First-principles data

Crystal & Space group & Case & Method & Result \\
\hline
FeB-type HfSi & - & Nb substituting for Hf (NbHf), substituted fraction x = 1/16 & DFT-PBE & density of states within about 0.4 eV of the Fermi level 0.299 states/eV per atom \\
titanium tantalum silicide (TiTaSi4) & Amm2, orthorhombic & - & AM05 & calculated band gap 0.0 eV \\